{"compound": "InP (indium phosphide)", "system": "Sbᵢ migration, path: the lowest for long-range travel, charge +1", "method": "PBEsol", "remark": "a rival form or path lies close; the same calculation in r2SCAN missed its lab check", "migration volume (positive if pressure raises the barrier) [Å³]": -3.9, "minimum ∂Em/∂ε_biax over orientations, (001) plane, tensile strain positive [meV/%]": -9, "rate of change of the diffusion barrier with equibiaxial tensile strain in the (001) plane, highest value over orientations [meV/%]": 26, "(∂Em/∂ε)_min over orientations, uniaxial stress along [110], tension positive [meV/%]": -63, "upper limit over orientations of the slope of hopping barrier versus tensile strain, uniaxial loading along [110] [meV/%]": 54}
{"compound": "body-centered cubic tantalum", "system": "vacancy-mediated Zn diffusion on the Ta sublattice, path: the lowest for long-range travel", "method": "RPBE", "remark": "a rival form or path lies close; the same calculation in PBEsol missed its lab check", "migration volume (positive if pressure raises the barrier) [Å³]": 0.6, "minimum ∂Em/∂ε_biax over orientations, (110) plane, tensile strain positive [meV/%]": -40, "rate of change of the diffusion barrier with equibiaxial tensile strain in the (110) plane, highest value over orientations [meV/%]": 31, "strain derivative of the migration barrier for uniaxial stress along [100] (tensile strain positive) [meV/%]": -2}
{"compound": "anatase (titanium dioxide)", "system": "Laᵢ migration, path: the lowest for long-range travel within one plane, charge +3", "method": "r²SCAN", "remark": "a rival form or path lies close; energies and stresses disagree on it; not checked against measurements", "migration volume (positive if pressure raises the barrier) [Å³]": -8.2}
{"compound": "Si₂N₂O (disilicon dinitride oxide)", "space_group": "Cmc2₁", "system": "Ptᵢ migration, path: the lowest for long-range travel along one line, charge 0", "method": "PBEsol", "remark": "a rival form or path lies close; not checked against measurements", "migration volume (positive if pressure raises the barrier) [Å³]": 1.9, "dE_m/dε for in-plane biaxial strain, (001) plane (ε > 0 in tension) [meV/%]": -32, "strain derivative of the migration barrier for uniaxial stress along [100] (tensile strain positive) [meV/%]": 11}
{"compound": "CaF₂ (calcium fluoride)", "space_group": "Fm3̄m", "system": "Cuᵢ migration, path: the lowest for long-range travel, charge +2", "method": "HSE06", "remark": "a rival form or path lies close; not checked against measurements", "migration volume (positive if pressure raises the barrier) [Å³]": 12.6}
{"compound": "rutile tin dioxide", "space_group": "P4₂/mnm", "system": "Brᵢ migration, path: the lowest for long-range travel along one line, charge +1", "method": "PBEsol", "remark": "a rival form or path lies close; not checked against measurements", "migration volume (positive if pressure raises the barrier) [Å³]": -0.8, "dE_m/dε for in-plane biaxial strain, (001) plane (ε > 0 in tension) [meV/%]": -87, "(∂Em/∂ε)_min over orientations, uniaxial stress along [100], tension positive [meV/%]": -50, "upper limit over orientations of the slope of hopping barrier versus tensile strain, uniaxial loading along [100] [meV/%]": 17}
{"compound": "cuprite copper(I) oxide", "system": "Arᵢ migration, path: the lowest for long-range travel, charge 0", "method": "HSE06", "remark": "an unconfirmed saddle; depends on the cell's size; not checked against measurements", "migration volume (positive if pressure raises the barrier) [Å³]": -13.2, "minimum ∂Em/∂ε_biax over orientations, (001) plane, tensile strain positive [meV/%]": -33, "rate of change of the diffusion barrier with equibiaxial tensile strain in the (001) plane, highest value over orientations [meV/%]": 59, "(∂Em/∂ε)_min over orientations, uniaxial stress along [110], tension positive [meV/%]": -57, "upper limit over orientations of the slope of hopping barrier versus tensile strain, uniaxial loading along [110] [meV/%]": 34}
{"compound": "alpha-quartz GeO2", "space_group": "P3121", "system": "F migration by the interstitial mechanism, path: the lowest for long-range travel along one line, charge +1", "method": "PBEsol", "remark": "a rival form or path lies close; not checked against measurements", "migration volume (positive if pressure raises the barrier) [Å³]": 3.0, "dE_m/dε for in-plane biaxial strain, (001) plane (ε > 0 in tension) [meV/%]": 4, "(∂Em/∂ε)_min over orientations, uniaxial stress along [100], tension positive [meV/%]": -10, "upper limit over orientations of the slope of hopping barrier versus tensile strain, uniaxial loading along [100] [meV/%]": 25}
{"compound": "cubic scandia", "space_group": "Ia3̄", "system": "vacancy-mediated Ca diffusion on the Sc sublattice, path: the lowest for long-range travel, charge -4", "method": "HSE06", "remark": "the pair may not be bound; a rival form or path lies close; not checked against measurements", "migration volume (positive if pressure raises the barrier) [Å³]": 1.0, "minimum ∂Em/∂ε_biax over orientations, (001) plane, tensile strain positive [meV/%]": -87, "rate of change of the diffusion barrier with equibiaxial tensile strain in the (001) plane, highest value over orientations [meV/%]": 51, "(∂Em/∂ε)_min over orientations, uniaxial stress along [110], tension positive [meV/%]": -63, "upper limit over orientations of the slope of hopping barrier versus tensile strain, uniaxial loading along [110] [meV/%]": 101}
{"compound": "sphalerite (zinc sulphide)", "system": "Alᵢ migration, path: the lowest for long-range travel, charge +1", "method": "PBEsol", "remark": "a rival form or path lies close; not checked against measurements", "migration volume (positive if pressure raises the barrier) [Å³]": 4.4, "minimum ∂Em/∂ε_biax over orientations, (001) plane, tensile strain positive [meV/%]": -20, "rate of change of the diffusion barrier with equibiaxial tensile strain in the (001) plane, highest value over orientations [meV/%]": -12, "(∂Em/∂ε)_min over orientations, uniaxial stress along [110], tension positive [meV/%]": -39, "upper limit over orientations of the slope of hopping barrier versus tensile strain, uniaxial loading along [110] [meV/%]": 27}
{"compound": "rock-salt zirconium nitride", "space_group": "Fm3̄m", "system": "vacancy-mediated Sn diffusion on the Zr sublattice, path: the lowest for long-range travel", "method": "PBEsol", "remark": "a rival form or path lies close; not checked against measurements", "migration volume (positive if pressure raises the barrier) [Å³]": 10.2, "minimum ∂Em/∂ε_biax over orientations, (001) plane, tensile strain positive [meV/%]": -325, "rate of change of the diffusion barrier with equibiaxial tensile strain in the (001) plane, highest value over orientations [meV/%]": -252, "(∂Em/∂ε)_min over orientations, uniaxial stress along [100], tension positive [meV/%]": -136, "upper limit over orientations of the slope of hopping barrier versus tensile strain, uniaxial loading along [100] [meV/%]": -75}